* α-cristobalite SiO2(101) with 4.9 single silanols per nm², band of the symmetric C-H stretch of CH3 bonded to Hf (one mode per cell) at the reacting site after the step O-H* + HfCp2Me2 → O-Hf(C5H5)2Me* + CH4, 1.6 nm² cell: rev-vdW-DF2 (remark: not checked against measurements; the product may have lower forms) out-of-plane IR intensity per cell 3.7 km/mol